- gaseous Ga(NH2)3, name: triamidogallium: binary-encounter-Bethe (BEB) theory on G0W0 levels//ωB97X-D3(BJ) (remark: not checked against measurements) 10 eV total electron ionisation (EI) cross-section 0.147 Å², 12 eV total electron ionisation (EI) cross-section 0.823 Å², 15 eV total electron ionisation (EI) cross-section 2.06 Å², 20 eV total electron ionisation (EI) cross-section 4.40 Å², 30 eV total electron ionisation (EI) cross-section 7.73 Å², 50 eV total electron ionisation (EI) cross-section 10.7 Å²
- 3C-carborundum (F-43m), Co at the Si position (CoSi), μ$_{tot}$(q = 0) = 1 μB, μ$_{tot}$(q = -1) = 2 μB, q = -1 in a metastable atomic configuration: DD-r²SCAN + one-dimensional multiphonon theory with HSE06 coupling (remark: from an extrapolated curve; such values missed their lab check badly, and real capture can be far faster) direct multiphonon electron capture cross-section at room temperature, charge state 0 4.2e-18 cm²
- tetragonal SrTiO3 (I4/mcm), vacancy of Ti, net spin 0 μB at charge -2 and 1 μB at charge -3, in a metastable form at charge -2: r2SCAN (remark: one charge is never the lowest (negative U); depends on the cell's size; may include a distortion of the host itself; this method missed its lab check) triple acceptor level (2-/3-) above E$_{v}$ 0.56 eV, triple acceptor level (2-/3-) below E$_{c}$ 1.74 eV
- Ta substituting for Ti at the (131) twin boundary in C54 TiSi2, 1.37 solute atoms per nm², with a the shortest axis and c the longest: r²SCAN + Landauer transport (remark: this method missed its lab check on pure metals' clean boundaries; the solute hardly binds there; the solute's site lies off the boundary plane; may not be converged) change in specific resistance relative to the clean grain boundary 0.040 fΩ m², area-normalized resistance 1.98 fΩ m², R̄ 55.3 %, area-normalised Landauer conductance, G/A 0.2791 ×10¹⁵ S/m²
- Rh diffusion in bulk hcp Ru: RPBE (remark: the same calculation in r2SCAN missed its lab check) E$_{m}$ of the substitutional Rh–Ru vacancy pair 2.20 eV
- NH$_{2}$- and H-covered AlN(10-10), each outermost Al bearing one NH$_{2}$ and each outermost N one H, reaction N-AlMe(OiPr)* + NH3 + NH3 → N-Al(NH2)(OiPr)* + CH4 + NH3 (co-reactant's ligand exchange; following N-H* + AlMe2(OiPr) → N-AlMe(OiPr)* + CH4; the grafted Al is bonded to one N and one NH2 of the surface), lateral cell area of 0.93 nm²: HSE06-D3(BJ)//r²SCAN+rVV10 (remark: r2SCAN+rVV10 missed its lab check on barriers; a higher saddle may lie on the way; the saddle covers only a later part of the step; the saddle covers only part of the step) ΔE‡_rev (adsorbed products) 2.47 eV
- amorphous Si$_{30}$B$_{8}$O$_{72}$ (borosilicate glass, 4 B : 15 Si), one He atom, guest in the most stable position of one cell, its centre 3.28 Å from the nearest atom of the empty glass, nearest guest–host pair He–O at 3.28 Å: r²SCAN+rVV10 (remark: not checked against measurements; the glass is a bond-switching model) E(host + dissolved gas) − E(host) − E(free gas) -0.04 eV, ΔZPE of dissolution 0.01 eV
- clean Ta(110), ordered monolayer of the alkyne C6H10 (R-C≡CH → RCC* + ½ H2, R = butyl), 4.35 molecules per square nanometre, with 1 in the computational cell: r²SCAN+rVV10 on rev-vdW-DF2 geometries (remark: not checked against measurements) energy of reaction per attached molecule starting from the unfunctionalised substrate and the gas (negative if downhill) -4.64 eV, work function Φ of the uncoated substrate 5.01 eV
- Al(CH$_{2}$CHCH$_{2}$)(CH$_{3}$)$_{2}$(a) → Al(CH$_{3}$)$_{2}$(a) + CH$_{2}$CHCH$_{2}$(a) at the Al-terminated Ni$_{2}$Al$_{3}$(10-11) surface: rev-vdW-DF2 (remark: this method puts whole depositions too far uphill) reaction energy for separately adsorbed reactants and products -0.34 eV
- In-Ga-Zn oxide (amorphous, 1:3:2 metal atomic ratio), O vacancy (charge +2): r2SCAN (remark: not checked against measurements; a learned potential made the glass; without the cell's charged background, about 0.2 eV higher per unit of positive charge; with the core hole its sign may differ; some sites include a lasting rearrangement of the glass) defect-induced change in the average initial-state 1s binding energy of the same oxygen atoms within 4 Å of the defect (mean across 33 sites) 0.18 eV, O 1s core-level shift ΔE$_{B}$ in the initial-state approximation, averaged over all O within 4 Å of the defect and referenced to those atoms without the defect (lowest value among 33 sites) -0.13 eV, initial-state O 1s core-level shift (CLS) in binding energy, averaged over O within a 4 Å radius of the defect versus the same atoms in the pristine host, highest among 33 defect sites 0.52 eV
- one Ca atom on free-standing monolayer 1H-MoSe2 with one Mo vacancy: rev-vdW-DF2 on r²SCAN+rVV10 geometries (remark: the same calculation in r2SCAN+rVV10 missed its lab check) −ΔE$_{ads}$ at the most stable site, relative to the free atom 5.67 eV, energy at the penetration transition state, referenced to the free atom -3.51 eV, lowest-energy-site energy with respect to an adatom on the pristine monolayer -4.65 eV, saddle-point energy for permeation through the sheet, relative to an adatom on the pristine sheet -2.49 eV
- Ir(cod)Cp adsorbed on Ir(111) precovered with 5.6 CO per nm², 1.61 nm² cell, cod: 1,5-cyclooctadiene: rev-vdW-DF2 q$_{Bader}$(ads) 0.48 e, Δφ on adsorption -1.35 eV, highest harmonic wavenumber of the adsorbate 3156 cm⁻¹
- gas-phase dissociative ionization e⁻ + Y(NHMe)3 → Y(NHMe)2⁺ + NHMe + 2 e⁻: ωB97M-V//ωB97X-D3(BJ) (remark: not checked against measurements) thermochemical onset at 0 K 9.04 eV
- gaseous AsMe2(OiPr)⁻, doublet, anion of: isopropoxydimethylarsine: ωB97X-D3(BJ) (remark: the ion is at best metastable) As partial atomic charge (Hirshfeld) -0.05 e, net charge on each methyl ligand from Hirshfeld population analysis -0.17 e, Hirshfeld charge on the isopropoxide ligand -0.61 e, Hirshfeld atomic spin population of arsenic 0.68, Hirshfeld spin population of each methyl group bound to the central atom 0.06, Hirshfeld spin population on the isopropoxide ligand 0.21
- monoclinic HfO2 (P21/c), S on O's site next to interstitial Cu, charge 0, spin 1/2, on the O site with 3 Hf at a mean 2.08 Å, about C1 symmetry, nucleus: O with 4 Hf at 2.14 to 2.28 Å, 3.01 Å from the atom with the most spin: PBEsol on HSE06 geometries (remark: this charge is never the stable one) isotropic hyperfine parameter a for ¹⁷O -9.01 MHz, anisotropic ¹⁷O hyperfine coupling constant b (A∥ = a + 2b) -6.61 MHz, eQV_zz/h at the ¹⁷O nucleus -0.36 MHz, net spin within the atom's Voronoi cell 0.060 electrons
- monoclinic gallium sesquioxide, Ca at the Ga position next to Zn at the Ga position (CaGa–ZnGa), charge -1, spin 1/2, on the Ga site with 4 O at a mean 1.84 Å and the Ga site with 6 O at a mean 2.00 Å, about C1 symmetry, nucleus: Ga with 4 O at 1.81 to 1.86 Å, 1.86 Å from the atom with the most spin: r²SCAN on HSE06 geometries ⁶⁹Ga nuclear quadrupole coupling eQV_zz/h 26.5 MHz, net spin within the atom's Voronoi cell -0.006 electrons
- InGaZnO$_{4}$ (amorphous, low density, 4.75 g/cm³), O atom (bonded to 1 In and 2 Ga; 3.52 Å from the defect) at an O vacancy with one H 4.3 Å away (charge +1; as H on metal; the missing O was bonded to 2 In and 1 Ga; the metals nearest to the vacant site are Ga at 1.9 Å, In at 2.4 Å, In at 2.9 Å, Zn at 3.3 Å and Zn at 4.0 Å): r2SCAN (remark: not checked against measurements; a learned potential made the glass; without the cell's charged background, about 0.2 eV higher per unit of positive charge; with the core hole its sign may differ) initial-state O 1s core-level shift (CLS) from the mean O binding energy in the defect-free film 0.50 eV, initial-state O 1s core-level shift (CLS) from the same atom's binding energy in the pristine structure -0.06 eV
- cobalt disilicide (Fm-3m), Zn diffusing by the vacancy mechanism, substituting for Si, as a complex with a vacant Si site: r2SCAN (remark: not checked against measurements; a structure wasn't relaxed in its final electronic state) solute–vacancy binding enthalpy at 0 K (positive when the pair is bound) 0.09 eV
- amorphous As2Se3, reaction As-As + HF → As-F + H-As of one molecule with one As-As bond, at one 2.55 Å bond picked for a low transition state, with the attacked As bonded to 2 Se and 1 As, and the leaving As to 2 Se and 1 As at angles of 101° and 103° to the bond, before the molecule comes: r²SCAN+rVV10 (remark: a learned potential made the glass) Bader charge on the attacked As atom 0.38 e, Bader effective charge of the departing As atom 0.30 e
- 4H-SiC (P63mc) at a substitutional Te doping level of 7.6×10²⁰/cm³ (1.56% of C lattice sites), ordered neutral dopants, h site next to 4 Si, undoped-host r2SCAN lattice, site symmetry Cs, no SOC: HSE06 on r²SCAN geometries (remark: not checked against measurements; another form is close in energy, and other methods may prefer it; the valence band edge is ill-defined) doping-induced shift of the lowest sublevel of the split valence band edge -0.246 eV, SW of the lowest VBM sublevel 24 %, shift of the second-lowest VBM sublevel (doped − undoped) 0.062 eV, spectral weight carried by the second-lowest component of the split valence band maximum 43 %, doping shift of the third-lowest level of the split valence-band edge 0.297 eV, spectral weight of the third-lowest level into which the valence band edge splits 23 %
- AlSb (F-43m) with Sn on 3.12% of the Al sites (5.4×10²⁰ cm⁻³), periodic array of neutral dopants, at the undoped r2SCAN+rVV10 lattice, no spin-orbit coupling: HSE06 on r²SCAN geometries (remark: not checked against measurements) calculated E$_{C}$ − E$_{V}$ of the undoped host 1.739 eV
- the aqueous equilibrium [Fe(H2O)6]³⁺ + C6H8N3O2⁻ ⇌ [Fe(C6H9N3O2)(OH)(H2O)3]²⁺ + 2 H2O, ligand, in any protonation state: L-histidinate: ωB97M-V/C-PCM//B3LYP-D4 with no outer waters (remark: the same calculation in ωB97M-V/SMD missed its lab check) log₁₀ K$_{bind}$ (25 °C) 43.2
- the third intermediate in the aqueous cleavage of the Si-Si bond of SiF2-Si on an edge of a ten-atom cage cut from silicon and capped with H, as on a (100) face (a cluster model of silicon) by F⁻ with NH4⁺, 3 further explicit waters, etchant at 1 mol/L, its parts already together, associative path; at this point: with the bond broken and a new group on the center: ωB97M-V/SMD//B3LYP-D4 intrinsic atomic orbital partial charge on the central silicon atom 1.66 e, q$_{IAO}$(leaving Si) -0.40 e, new-bond Si–O Wiberg index 0.42
- the first transition state in the aqueous oxidation of the Ge-Si bond of Ge(OH)2-Si on an edge of a ten-atom cage cut from silicon and capped with H, as on a (100) face, with Si elsewhere (a cluster model of SiGe) by H2O2, 3 further explicit waters, etchant at 1 mol/L, multistep oxidation; at this point: Si-O forms and 2 H transfers: B3LYP-D4/C-PCM r(Ge–Si_leaving) 2.411 Å, magnitude of the unstable-mode frequency 346 cm⁻¹